DFT results

A surface Hf atom (bonded to 6 O, and to O of the adsorbate; 1.6 Å below the adsorbate-free surface's top heavy atom) beside the adsorbed product of the step O-H* + Hf(MeCp)2Me(OMe) → O-Hf(MeCp)Me(OMe)* + MeCpH on hydroxyl-covered monoclinic HfO₂(1̄11) with OH densities of 2.3 nm⁻² (terminal) and 2.3 nm⁻² (bridging) (adsorption density 0.76 nm⁻²) was studied in r2SCAN ΔSCF on r2SCAN+rVV10 geometries (remark: its lab check passed, but had no case like this; its calibration, in a metal, may not carry over; the product may have lower forms; less sure for a transition metal in a compound), where its core-level Hf 4f7/2 binding energy (from the vacuum level of the adsorbate-free surface, calibrated to one measured line) equals 21.48 eV.
layered hexagonal (held flat) Al0.75Sc0.25N with Ga on 8.33% of the cation sites (stress-free, one quasi-random Al32Sc12Ga4N48 cell) was studied in DFT (r2SCAN) (remark: the same calculation in HSE06 missed its lab check), where its computed band gap (counting any defect levels) equals 2.3 eV.
A Nb-on-Ge substitution (NbGe) in zinc blende Ge₀.₅Si₀.₅ (F4̄3m) (ordered approximant, q = -1 defect with 2 unpaired e⁻, free-carrier scattering not included) was studied in r2SCAN + T-matrix and Boltzmann transport (remark: this method missed its lab check on dopants that give free carriers; leaves out scattering by the defect's spin or reorientation; the real, disordered material conducts heat much less well), where its threshold defect concentration (lowering the lattice thermal conductivity at 300 K by 10%) equals 3.2e+18 cm⁻³ and its threshold defect concentration (lowering the lattice thermal conductivity at 300 K by 50%) equals 5e+19 cm⁻³.
the aqueous conversion of [Cu(C6H5O7)(H2O)]²⁻ (tetrahedral, singlet, ligand bound by 1 alcohol OH and 2 carboxyl O, protonated at coordinated alcohol O) to [Cu(C6H5O7)(H2O)2]²⁻ (tetrahedral, singlet, ligand bound by 1 alcohol OH and 1 carboxyl O, protonated at coordinated alcohol O) (balanced by liquid water; ligand, in any protonation state: citrate) was studied in ωB97M-V/SMD//B3LYP-D4 with 12 explicit outer waters and a learned potential's vibrations (remark: not checked against measurements; unsure by about 10 kJ/mol), where its standard Gibbs energy change at 25 °C equals 4.0 kJ/mol.